{"compound": "rhombohedral BiAlO3", "space_group": "R3c, rhombohedral", "system": "Sb_Bi center, with 12.5% antimony", "method": "HSE06", "calculated widest DOS gap near the Fermi level EF [eV]": 3.925, "calculated electronic gap between occupied and empty levels [eV]": 3.925}
{"compound": "CsH2SI", "space_group": "P2_1/m, monoclinic", "system": "Se_I center, on 1 of 6 sublattice sites", "method": "HSE06", "calculated widest DOS gap near the Fermi level EF [eV]": 2.404, "calculated electronic gap between occupied and empty levels [eV]": 1.592, "net magnetic moment of the simulation cell (spin only) [μ_B]": 1, "largest local spin magnetic moment μ_spin [μ_B]": 0.518}
{"compound": "chalcopyrite CuGaSe2", "system": "Nb_Ga center, on 1 of 10 sublattice sites", "method": "CAM-B3LYP", "calculated widest DOS gap near the Fermi level EF [eV]": 3.788, "calculated electronic gap between occupied and empty levels [eV]": 3.788, "net magnetic moment of the simulation cell (spin only) [μ_B]": 2, "largest local spin magnetic moment μ_spin [μ_B]": 1.456, "experiment": "undoped CuGaSe2 (chalcopyrite, I-42d): band gap = 1.7 eV (direct)"}
{"compound": "KNa2Ag3P2", "space_group": "R-3m, rhombohedral", "method": "HSE06", "calculated widest DOS gap near the Fermi level EF [eV]": 1.133, "calculated electronic gap between occupied and empty levels [eV]": 1.133}